Calculations on ruthenium diselenide (P-3m1, #164) with DFT (LDA) (remark: doubtful: it includes the strain energy of another functional's geometry) yield an E − E_pyrite of 335.1 meV per atom.